Task: estimate the transition-state theory on optB88-vdW//r²SCAN+rVV10 (no better than guessing on published processes) result for the initial uptake of MoCl5 after the inhibitor butanethiol (100 Pa; a layer with a one-molecule gap in each cell wherever it stays) on bare C54-TiSi2(001) versus amorphous SiO2 with 4.1 OH per nm² (precursor at 10 Pa) (remark: r2SCAN+rVV10 missed its lab check on sticking probabilities; first steps on ideal surfaces, not a film's selectivity; one patch of a glass that a learned potential made; the limits are for a further step that takes 1 s or no time; the slab has a lower form; this approach missed its lab check on selectivity; uptake on SiO2 may be too low; uptake on TiSi2(001) is rough).
Answer: log₁₀ of uptake rate on TiSi2(001) over SiO2 (lower limit, 250 °C) -9.8, log₁₀ of uptake rate on TiSi2(001) over SiO2 (lower limit, 400 °C) -11.2, log₁₀ of uptake rate on TiSi2(001) over SiO2 (lower limit, 550 °C) -11.6, upper limit of log10 of the uptake rate on TiSi2(001) over that on SiO2 at 250 °C 0.0, upper limit of log10 of the uptake rate on TiSi2(001) over that on SiO2 at 400 °C 0.4 and upper limit of log10 of the uptake rate on TiSi2(001) over that on SiO2 at 550 °C 0.9